Within DFT (PBEsol), Pd2Ni5 [R-3m] (no spin) is found to have an energy relative to the ferromagnetic start of 67.06 meV per Ni atom.

nickel (Ni) (no spin) was studied in DFT (PBE) (remark: doubtful: it includes the strain energy of another functional's geometry), where its energy relative to the ferromagnetic start equals 57.05 meV per Ni atom.

PtPdNi$_{2}$ [Cm, #8] (spins alternating (100) planes) was studied in LAK (remark: doubtful: it includes the strain energy of another functional's geometry), where its energy relative to the ferromagnetic start equals 178.8 meV per Ni atom.

Within DFT (PBE), PdNi [Pmmn] (no spin) is found to have an energy relative to the ferromagnetic start of 89.22 meV per Ni atom.

PdNi$_{2}$ [I4/mmm, #139] (no spin) was studied in DFT (PBEsol) (remark: doubtful: it includes the strain energy of another functional's geometry), where its energy relative to the ferromagnetic start equals 65.61 meV per Ni atom.

Within AM05, SrMgNi$_{4}$O$_{8}$ [I$\bar{4}$m2, #119] (no spin) (remark: doubtful: it includes the strain energy of another functional's geometry) is found to have an energy relative to the ferromagnetic start of 38.41 meV per Ni atom.

Within DFT (PBEsol), Pd$_{3}$Ni$_{4}$ [R3m, #160] (no spin) is found to have an energy relative to the ferromagnetic start of 64.58 meV per Ni atom.

Within r2SCAN+rVV10, Ni$_{2}$AuAg [C2/m, #12] (spins alternating (010) planes) (remark: doubtful: it includes the strain energy of another functional's geometry) is found to have an energy relative to the ferromagnetic start of 34.10 meV per Ni atom.

Within DFT (LDA), Ni$_{4}$SiPd$_{3}$ [Pm, #6] (spins alternating (010) planes) (remark: doubtful: it includes the strain energy of another functional's geometry) is found to have an energy relative to the ferromagnetic start of -0.35 meV per Ni atom.

Within DFT (PBEsol), CdNi2O4 [Fd-3m] (no spin) is found to have an energy relative to the ferromagnetic start of 76.48 meV per Ni atom.

ZnNi$_{2}$O$_{4}$ spinel (no spin) was studied in DFT (PBEsol) (remark: doubtful: it includes the strain energy of another functional's geometry), where its energy relative to the ferromagnetic start equals 72.00 meV per Ni atom.

Ag$_{3}$CdNiSe$_{4}$ [P$\bar{4}$3m, #215] (no spin) was studied in LAK (remark: doubtful), where its energy relative to the ferromagnetic start equals 286.6 meV per Ni atom.

wolframite nickel tungstate (no spin) was studied in DFT (PBEsol), where its energy relative to the ferromagnetic start equals 428.1 meV per Ni atom.

Ni$_{2}$H [R$\bar{3}$m, #166] (no spin) was studied in DFT (LDA), where its energy relative to the ferromagnetic start equals 0.48 meV per Ni atom.

La$_{2}$NiSnO$_{6}$ [P2$_{1}$/c, #14] (spins alternating (001) planes) was studied in vdW-DF-C09 (remark: doubtful: it includes the strain energy of another functional's geometry), where its energy relative to the ferromagnetic start equals -17.31 meV per Ni atom.

Within DFT (r2SCAN), Cs$_{2}$Ni$_{2}$Cl$_{3}$I$_{3}$ [Cm, #8] (spins alternating (001) planes) (remark: doubtful: it includes the strain energy of another functional's geometry) is found to have an energy relative to the ferromagnetic start of -6.20 meV per Ni atom.